{"formula": "Ag3In", "sg": "P-3m1", "case": "neutral antisite In on the Ag sublattice (InAg) (next to 12 Ag), periodic cell with 36 atoms", "xc": "r²SCAN", "density of states within about 0.4 eV of the Fermi level [states/eV per atom]": 0.296}
{"formula": "Si5C3Ge2", "sg": "Cm", "case": "P substituting for Si (site 5 of 5), 1 in 15", "xc": "r²SCAN+D3(BJ)", "density of states within about 0.4 eV of the Fermi level [states/eV per atom]": 0.121}
{"formula": "beta-Ti3Au", "sg": "Pm-3n", "case": "Zn-for-Au substitution (ZnAu), substitution level 1/8", "xc": "GGA-PBEsol", "density of states within about 0.4 eV of the Fermi level [states/eV per atom]": 1.080}
{"formula": "ordered SnSSe0.5Te0.5", "sg": "P3m1", "case": "ε_biaxial = -0.75%, strain plane (0001) in the ordered-cell basis", "xc": "r²SCAN+rVV10", "density of states within about 0.4 eV of the Fermi level [states/eV per atom]": 0.233}
{"formula": "SrPd2As2", "sg": "P4/mmm", "case": "In-for-Pd substitution (InPd), 8.33% In substitution", "xc": "GGA-PBE", "density of states within about 0.4 eV of the Fermi level [states/eV per atom]": 0.364}
{"formula": "HfMoN2", "sg": "P-6m2", "case": "neutral missing Mo atom (VMo), periodic cell with 36 atoms", "xc": "GGA-PBEsol", "density of states within about 0.4 eV of the Fermi level [states/eV per atom]": 0.458}
{"formula": "LiRh", "sg": "P-6m2", "case": "neutral Li vacancy, 36-atom cell", "xc": "GGA-PBEsol", "remark": "doubtful", "density of states within about 0.4 eV of the Fermi level [states/eV per atom]": 0.712}
{"formula": "YPdAl", "sg": "P31m", "xc": "GGA-PBE", "density of states within about 0.4 eV of the Fermi level [states/eV per atom]": 0.673}
{"formula": "IrCu", "sg": "R-3m", "case": "neutral B interstitial (B_i), periodic cell with 32 atoms", "xc": "GGA-PBE", "density of states within about 0.4 eV of the Fermi level [states/eV per atom]": 0.864}
{"formula": "TiPdCdZn", "sg": "Pmm2", "xc": "GGA-PBEsol", "density of states within about 0.4 eV of the Fermi level [states/eV per atom]": 0.760, "shear modulus (Hill average) [GPa]": 30.60, "Young's modulus (Hill average) [GPa]": 84.94}
{"formula": "Nb2WVO8", "sg": "Cmm2", "case": "neutral missing O atom (Va_O) (site 4 of 4), periodic cell with 24 atoms", "xc": "GGA-PBEsol", "remark": "not the ground state", "density of states within about 0.4 eV of the Fermi level [states/eV per atom]": 0.435, "spin polarisation near the Fermi level [%]": 10.65, "net spin moment of the cell [μB]": 4.5, "largest spin moment on one atom [μB]": 1.269}
{"formula": "NbWS3Se", "sg": "P3m1", "case": "Br-for-S substitution (BrS) (site 2 of 3), substitution level 1/12", "xc": "r²SCAN+D3(BJ)+SOC", "density of states within about 0.4 eV of the Fermi level [states/eV per atom]": 0.306}
{"formula": "ordered Sn0.375Si0.625", "sg": "R3m", "case": "Sb-for-Si substitution (SbSi) (site 4 of 5), doped at 1 in 20, biaxially strained by +1.6% in the (0001) plane", "xc": "GGA-PBEsol", "density of states within about 0.4 eV of the Fermi level [states/eV per atom]": 0.105}
{"formula": "Ru2CoCuAl8", "sg": "P4/mmm", "case": "neutral missing Ru atom (VRu) (next to 8 Al and 2 Co), periodic cell with 24 atoms", "xc": "LDA", "density of states within about 0.4 eV of the Fermi level [states/eV per atom]": 0.412}
{"formula": "Co2CuAg", "sg": "P-6m2", "case": "Au-for-Co substitution (AuCo) (next to 6 Co and 6 Cu), 25% Au substitution", "xc": "GGA-PBEsol", "density of states within about 0.4 eV of the Fermi level [states/eV per atom]": 0.929, "spin polarisation near the Fermi level [%]": -64.62, "largest spin moment on one atom [μB]": 1.770}
{"formula": "NbV", "sg": "Pm-3m", "xc": "r²SCAN", "density of states within about 0.4 eV of the Fermi level [states/eV per atom]": 1.563, "highest zone-centre vibration of the computed cell [cm⁻¹]": 237.2, "Drude plasma energy (mean over directions) [eV]": 8.247, "resistivity times mean free path, ρλ (mean over directions) [10⁻¹⁶ Ω m²]": 3.777}